{"compound": "GaInLi2Se4", "space_group": "I-42m", "method": "HSE", "remark": "doubtful: it relaxed to a cell whose proportions differ from the given one's by over 8%", "computed E_gap [eV]": 2.3}
{"compound": "K3Cs3Sb2", "space_group": "R-3m", "method": "GGA-PBEsol", "computed E_gap [eV]": 0.0}
{"compound": "Ba6SSe3Te2", "space_group": "C2/m", "system": "under biaxial strain of -0.8% in the (100) plane", "method": "HSE", "computed E_gap [eV]": 2.5}
{"compound": "W6PtRh", "space_group": "P4/mmm", "method": "r²SCAN+rVV10", "computed E_gap [eV]": 0.0}
{"compound": "Sc4SeSTe4", "space_group": "Pm", "method": "HSE06+D3", "computed E_gap [eV]": 1.3}
{"compound": "AlAgGeS4", "space_group": "I-4", "method": "r²SCAN", "computed E_gap [eV]": 2.6}
{"compound": "ZnRu4Hf3", "space_group": "R-3m", "method": "GGA-PBEsol", "computed E_gap [eV]": 0.0}
{"compound": "GaPdZrLi", "space_group": "P-43m", "system": "with the lattice vectors of LiZrPdAl", "method": "r²SCAN", "computed E_gap [eV]": 0.0}